{"compound": "NbWReS6", "space_group": "P1", "method": "HSE06+D3", "calculated E_g [eV]": 1.22}
{"compound": "Mg8Ti3NbCO7N4", "space_group": "#156", "method": "r²SCAN", "minimum plasma frequency over polarization directions [eV]": 0.00, "intermediate principal plasma energy normalized to the largest": 1, "fraction of incident solar radiation absorbed by a flat surface [%]": 61, "visible light transmittance of a film 200 nm thick [%]": 7, "plasmonic FOM (−Re ε/Im ε) at 555 nm": 0.00, "optical reflectance for 555 nm light [%]": 10}